DFT results

With DFT-r2SCAN, we obtain for AuCdAlTe3 (Cm) an electron effective mass m* of 0.07 mₑ.